Calculated properties

Task: estimate the r²SCAN result for tetragonal intermetallic Ti<sub>2</sub>CuAl (space group P4/mmm).
Answer: imaginary dielectric function ε<sub>2</sub> (interband only) at 3 eV 12 and imaginary dielectric function ε<sub>2</sub> (interband only) at 5 eV 7.4

Q: What does r²SCAN give for tetragonal BaSrPdO<sub>4</sub> (barium strontium palladium oxide) (space group I4mm)?
A: The imaginary dielectric function ε<sub>2</sub> (interband only) at 0.5 eV is 2.2, the imaginary dielectric function ε<sub>2</sub> (interband only) at 0.75 eV is 7.1, the imaginary dielectric function ε<sub>2</sub> (interband only) at 1 eV is 13, the imaginary dielectric function ε<sub>2</sub> (interband only) at 1.25 eV is 4.5, the imaginary dielectric function ε<sub>2</sub> (interband only) at 1.5 eV is 10 and the imaginary dielectric function ε<sub>2</sub> (interband only) at 2 eV is 2.4.